DFT-r2SCAN run on silicon vacancy near the interface between SiO2 and Si0.75Ge0.25(001) strained to the Si lattice, 3.5 Å into Si0.75Ge0.25 from interface no. 1, site having 1 Ge and 3 Si atoms as bonding partners (remark: one site in one model; one charge is only metastable; the defect moves or rebonds away from this site; a nearby site is lower; a lower state of another sort isn't counted; the same calculation in HSE06 missed its lab check) finished: transition level above valence band of Si0.75Ge0.25 (+2/+1) = -0.09 eV